Calculated properties

BaLuCo4O7 in Cc, no. 9 by r2SCAN+U => n(Co 3d) per atom summed over filled states 7.1, band center ε_3d − E_VBM of occupied Co states -3.27 eV, n(O 2p) per atom summed over filled states 5.2, band center ε_2p − E_VBM of occupied O states -3.32 eV
Hf2ZrAu4Sn4 in I-42m, no. 121 by r2SCAN => n(Hf 5d) per atom summed over filled states 3.0, band center ε_5d − E_VBM of occupied Hf states -2.73 eV, n(Zr 4d) per atom summed over filled states 3.1, band center ε_4d − E_VBM of occupied Zr states -2.42 eV, n(Au 5d) per atom summed over filled states 9.4, band center ε_5d − E_VBM of occupied Au states -5.69 eV
Cs2KSc3F12 in R-3m, no. 166 by r2SCAN => n(F 2p) per atom summed over filled states 5.6, band center ε_2p − E_VBM of occupied F states -1.20 eV
Zr4Bi2Sb in I-42d, no. 122 by r2SCAN => n(Zr 4d) per atom summed over filled states 3.2, occupied Zr 4d band center relative to the Fermi level -2.04 eV, n(Bi 6s) per atom summed over filled states 1.6, occupied Bi 6s band center relative to the Fermi level -11.81 eV, n(Bi 6p) per atom summed over filled states 3.6, occupied Bi 6p band center relative to the Fermi level -3.47 eV
Sc8CSe3S4 in R-3m, no. 166 by r2SCAN => n(S 3p) per atom summed over filled states 4.8, occupied S 3p band center relative to the Fermi level -5.33 eV
C8H5BrO4 in P-1, no. 2 by r2SCAN+rVV10 => n(C 2p) per atom summed over filled states 2.6, band center ε_2p − E_VBM of occupied C states -4.93 eV, n(H 1s) per atom summed over filled states 0.6, band center ε_1s − E_VBM of occupied H states -6.30 eV, n(O 2p) per atom summed over filled states 4.7, band center ε_2p − E_VBM of occupied O states -4.05 eV
Cu2Zn7 in P-31m, no. 162 by r2SCAN => n(Cu 3d) per atom summed over filled states 9.8, occupied Cu 3d band center relative to the Fermi level -3.57 eV, n(Zn 3d) per atom summed over filled states 10, occupied Zn 3d band center relative to the Fermi level -8.14 eV
Fr5USe5 in C2/m, no. 12 by r2SCAN+rVV10 => n(U 6d) per atom summed over filled states 2.6, n(U 5f) per atom summed over filled states 2.8, band center ε_5f − E_VBM of occupied U states -0.64 eV, n(Se 4p) per atom summed over filled states 4.9, band center ε_4p − E_VBM of occupied Se states -1.22 eV
UFe2B6 in Immm, no. 71 by r2SCAN => n(U 6d) per atom summed over filled states 2.4, occupied U 6d band center relative to the Fermi level -4.99 eV, n(U 5f) per atom summed over filled states 3.1, occupied U 5f band center relative to the Fermi level -0.86 eV, n(Fe 3d) per atom summed over filled states 6.7, occupied Fe 3d band center relative to the Fermi level -3.07 eV
Ag3Zn2 in C2/m, no. 12 by r2SCAN => n(Ag 4d) per atom summed over filled states 9.9, occupied Ag 4d band center relative to the Fermi level -5.21 eV, n(Zn 3d) per atom summed over filled states 10, occupied Zn 3d band center relative to the Fermi level -7.77 eV
PdSn2 in I4_1/acd, no. 142 by r2SCAN => n(Pd 4d) per atom summed over filled states 9.3, occupied Pd 4d band center relative to the Fermi level -3.76 eV, n(Sn 5s) per atom summed over filled states 1.5, occupied Sn 5s band center relative to the Fermi level -7.32 eV, n(Sn 5p) per atom summed over filled states 2.5, occupied Sn 5p band center relative to the Fermi level -3.68 eV
C10H18Al2N2O12 in C2 by r2SCAN+rVV10 => n(C 2p) per atom summed over filled states 2.5, band center ε_2p − E_VBM of occupied C states -4.95 eV, n(O 2p) per atom summed over filled states 4.9, band center ε_2p − E_VBM of occupied O states -3.16 eV
Mg2NbPd9 in P4/mmm, no. 123 by r2SCAN => n(Nb 4d) per atom summed over filled states 4.0, occupied Nb 4d band center relative to the Fermi level -3.21 eV, n(Pd 4d) per atom summed over filled states 9.4, occupied Pd 4d band center relative to the Fermi level -2.75 eV
CaCo4P2 in P42/mnm by r2SCAN => n(Co 3d) per atom summed over filled states 7.9, occupied Co 3d band center relative to the Fermi level -2.00 eV, n(P 3p) per atom summed over filled states 4.0, occupied P 3p band center relative to the Fermi level -4.56 eV
Sr3Ag4Sb4 in Immm by r2SCAN+rVV10 => n(Ag 4d) per atom summed over filled states 9.9, occupied Ag 4d band center relative to the Fermi level -5.11 eV, n(Sb 5s) per atom summed over filled states 1.7, occupied Sb 5s band center relative to the Fermi level -9.67 eV, n(Sb 5p) per atom summed over filled states 4.4, occupied Sb 5p band center relative to the Fermi level -2.77 eV
C13H11N3O3S in C2 by r2SCAN+rVV10 => n(C 2p) per atom summed over filled states 2.6, band center ε_2p − E_VBM of occupied C states -5.42 eV, n(H 1s) per atom summed over filled states 0.6, band center ε_1s − E_VBM of occupied H states -5.61 eV, n(O 2p) per atom summed over filled states 4.3, band center ε_2p − E_VBM of occupied O states -4.37 eV